Computed values

compound	system	functional	remark	result
gaseous IrBr	name: iridium monobromide	r²SCAN-D4//ωB97X-D3(BJ)	not checked against measurements; includes a large, rough spin-orbit shift; a ground state's spin is unsure	AEA 2.03 eV; E(neutral) − E(anion) at the anion's equilibrium geometry 2.25 eV
gaseous ZnEt(py)	name: ethyl(pyridine)zinc	ωB97M-V//ωB97X-D3(BJ)	not checked against measurements	electron affinity (adiabatic, anion in loosely held pieces) 0.60 eV
gaseous Nb(NH2)3	name: triamidoniobium	ωB97M-V//ωB97X-D3(BJ)	not checked against measurements; a ground state's spin is unsure	AEA 0.14 eV; E(neutral) − E(anion) at the anion's equilibrium geometry 0.69 eV
gaseous Zn(iPr)2	name: diisopropylzinc	ωB97M-V//ωB97X-D3(BJ)	not checked against measurements; the ion is at best metastable	AEA -0.38 eV; E(neutral) − E(anion) at the anion's equilibrium geometry 0.27 eV
gaseous CF3I	name: trifluoroiodomethane	B2GP-PLYP-D3(BJ)//ωB97X-D3(BJ)	not checked against measurements	AEA 1.24 eV
gaseous HfCpCl2	name: dichloro(cyclopentadienyl)hafnium	CCSD(T)//ωB97X-D3(BJ)	not checked against measurements; a ground state's spin is unsure	AEA 0.85 eV; E(neutral) − E(anion) at the anion's equilibrium geometry 0.98 eV
gaseous SiCl3I	name: trichloroiodosilane	PBE0-D3(BJ)//ωB97X-D3(BJ)	not checked against measurements	AEA 1.28 eV; E(neutral) − E(anion) at the anion's equilibrium geometry 2.82 eV
gaseous MoCl4(SMe2)	name: tetrachloro(dimethyl sulfide)molybdenum	ωB97M-V//ωB97X-D3(BJ)	not checked against measurements	AEA 2.87 eV